Calculated properties

diamond (carbon), substitutional Ag dopant, charge -2, spin 1/2, about Cs symmetry, nucleus: C with 4 C at 1.54 to 1.57 Å, 4.64 Å from the atom with the most spin; HSE06; ¹³C isotropic hyperfine parameter a_iso: 12.0 MHz; ¹³C anisotropic hyperfine parameter b (A∥ = a + 2b): 0.83 MHz; atomic spin population (Voronoi partitioning): 0.009 electrons; s-orbital spin population in the atom's PAW sphere: 0.002 electrons; N_p↑ − N_p↓ in the atom's PAW sphere: 0.004 electrons
4H-SiC (space group P63mc), Al on Si's site next to Ge on Si's site, 4H polytype, charge 0, spin 1/2, on the hexagonal site of Si and the hexagonal site of Si, about C1 symmetry, nucleus: C with 4 Si at 1.89 to 1.90 Å, 3.0 Å from the atom with the most spin; HSE06 (remark: probably depends on the cell's size); ¹³C isotropic hyperfine parameter a_iso: 6.91 MHz; ¹³C anisotropic hyperfine parameter b (A∥ = a + 2b): 9.35 MHz; atomic spin population (Voronoi partitioning): 0.083 electrons; s-orbital spin population in the atom's PAW sphere: 0.003 electrons; N_p↑ − N_p↓ in the atom's PAW sphere: 0.052 electrons